DFT results

compound, system, functional, remark, equivalent sphere diameter above which it is more stable than the rutile (P42/mnm) phase (at that phase's density) [nm]
Wulff-shaped particle of brookite (Pbca) TiO2, "with water at a chemical potential of -1.0 eV from a free molecule's energy at 0 K, from bulk and surface energies alone", one-shot HSE06 on r2SCAN+rVV10 orbitals and geometries, "the same calculation in r2SCAN+rVV10 missed its lab check; probably wrong, as the bulk phases come out in the wrong order", 4.8